Calculated properties

formula; space group; case; method; electron effective mass [m_e]
SnGe4SiN8; Pm; +5.4% shear strain between [100] and [010]; mBJ; 0.31
trigonal Ga₃AlPAs₃; P3m1; -1% (10-10) biaxial strain; SCAN+rVV10; 0.14